DFT results

formula; space group; case; theory; remark; result
LaZn4; Cmcm; r2SCAN structure, axes c < a < b; PBEsol; -; "ballistic conductance per area (across the (001) plane) 0.515 ×10¹⁵ S/m²; ballistic conductance per area (across the (100) plane) 0.420 ×10¹⁵ S/m²; ballistic conductance per area (across the (010) plane) 0.410 ×10¹⁵ S/m²; ballistic conductance per area (across the (110) plane) 0.421 ×10¹⁵ S/m²; ballistic conductance per area (across the (101) plane) 0.473 ×10¹⁵ S/m²; ballistic conductance per area (across the (011) plane) 0.501 ×10¹⁵ S/m²"
NaAuIn2; Cmcm; r2SCAN structure, axes a < c < b; LAK; -; ballistic conductance per area (across the (111) plane) 0.417 ×10¹⁵ S/m²
MoPt2; Immm; r²SCAN geometry, a < b < c setting; r2SCAN; the lattice has imaginary phonons at 295 K in one or more functionals; "ballistic conductance per area (across the (001) plane) 0.611 ×10¹⁵ S/m²; ballistic conductance per area (across the (100) plane) 1.23 ×10¹⁵ S/m²; ballistic conductance per area (across the (010) plane) 0.762 ×10¹⁵ S/m²; ballistic conductance per area (across the (110) plane) 1.09 ×10¹⁵ S/m²; ballistic conductance per area (across the (101) plane) 1.19 ×10¹⁵ S/m²; ballistic conductance per area (across the (011) plane) 0.733 ×10¹⁵ S/m²"
YCuSb2; P4/nmm; r2SCAN-optimized geometry; r²SCAN+SOC; -; "ballistic conductance per area (across the (001) plane) 0.173 ×10¹⁵ S/m²; ballistic conductance per area (across the (100) plane) 0.464 ×10¹⁵ S/m²; ballistic conductance per area (across the (110) plane) 0.407 ×10¹⁵ S/m²; ballistic conductance per area (across the (101) plane) 0.432 ×10¹⁵ S/m²; ballistic conductance per area (across the (111) plane) 0.394 ×10¹⁵ S/m²"
YReB4; Pbam; relaxed using the r2SCAN functional, c the shortest axis and b the longest; PBEsol; -; ballistic conductance per area (across the (111) plane) 0.328 ×10¹⁵ S/m²
YCu2Ge2; I4/mmm; r2SCAN-optimized geometry; r²SCAN+SOC; -; "ballistic conductance per area (across the (001) plane) 0.413 ×10¹⁵ S/m²; ballistic conductance per area (across the (100) plane) 0.418 ×10¹⁵ S/m²; ballistic conductance per area (across the (110) plane) 0.402 ×10¹⁵ S/m²; ballistic conductance per area (across the (101) plane) 0.421 ×10¹⁵ S/m²; ballistic conductance per area (across the (111) plane) 0.407 ×10¹⁵ S/m²"
TiIrGe; Pnma; r2SCAN structure, axes b < a < c; HSE06; -; ballistic conductance per area (across the (111) plane) 0.427 ×10¹⁵ S/m²
LuNiGa4; Cmcm; r2SCAN structure, axes a < c < b; PBEsol; -; "ballistic conductance per area (across the (001) plane) 0.501 ×10¹⁵ S/m²; ballistic conductance per area (across the (100) plane) 0.562 ×10¹⁵ S/m²; ballistic conductance per area (across the (010) plane) 0.362 ×10¹⁵ S/m²; ballistic conductance per area (across the (110) plane) 0.551 ×10¹⁵ S/m²; ballistic conductance per area (across the (101) plane) 0.544 ×10¹⁵ S/m²; ballistic conductance per area (across the (011) plane) 0.478 ×10¹⁵ S/m²"
CaPtSn; Pnma; relaxed using the r2SCAN functional, b the shortest axis and c the longest; r2SCAN; -; ballistic conductance per area (across the (111) plane) 0.392 ×10¹⁵ S/m²
Ta5GeB2; I4/mcm; r2SCAN-optimized geometry; HSE06; -; "ballistic conductance per area (across the (001) plane) 0.363 ×10¹⁵ S/m²; ballistic conductance per area (across the (100) plane) 0.406 ×10¹⁵ S/m²; ballistic conductance per area (across the (110) plane) 0.396 ×10¹⁵ S/m²; ballistic conductance per area (across the (101) plane) 0.395 ×10¹⁵ S/m²; ballistic conductance per area (across the (111) plane) 0.394 ×10¹⁵ S/m²"
Ti3Ni4; R-3; r2SCAN structure; LAK; -; "ballistic conductance per area (across the (0001) plane) 0.503 ×10¹⁵ S/m²; ballistic conductance per area (across the (10-10) plane) 0.377 ×10¹⁵ S/m²; ballistic conductance per area (across the (11-20) plane) 0.374 ×10¹⁵ S/m²; ballistic conductance per area (across the (10-11) plane) 0.476 ×10¹⁵ S/m²"
LaRhGe2; Cmcm; relaxed using the r2SCAN functional, c the shortest axis and b the longest; r²SCAN+SOC; -; ballistic conductance per area (across the (111) plane) 0.582 ×10¹⁵ S/m²